Calculated properties

Within a mean-field microkinetic model on rev-vdW-DF2 (worse than guessing on published processes), thermal atomic layer deposition of iridium on Ir(211) from alternating pulses of Ir(hfac)(CO)₂ and SiH₄ (doses: 10 Pa for 2 s then 100 Pa for 10 s, with 5 s purges, hfac: hexafluoroacetylacetonate) (remark: this model missed its lab check; every site acts as a step edge in the model; the precursor already loosens a ligand as it lands; the model has no sink for the precursor's carbon, so any that stays limits growth; no growth of Ir, with solid SiC favoured; that may be false, as this functional puts deposition too far uphill) is found to have a net Ir growth per cycle (200 °C) of 0.00 atoms/nm² and a net Ir growth per cycle (400 °C) of 0.00 atoms/nm².